monoclinic InGaSe2 (C2/m); MACE-MPA-0+D3(BJ) (machine-learned potential) (remark: without LO-TO splitting); highest-frequency Γ mode without LO–TO splitting 284 cm^-1
Nb2Mo3 (R-3m); DFT-PBEsol (remark: without LO-TO splitting); highest-frequency Γ mode without LO–TO splitting 248 cm^-1